First-principles data

compound; system; method; remark; shortest W-Si distance from the solute [Å]; shortest W-Co distance from the solute [Å]; Bader charge of the W solute [e]; Voronoi volume of the W solute [Å³]
W in place of Co at the Σ = 5 (310) symmetric tilt grain boundary (tilt axis [001]) in fluorite CoSi2; most stable site, one solute atom per 0.89 nm²; DFT-r2SCAN; a lower, rearranged form isn't counted; 2.48; 2.77; 0.35; 13.4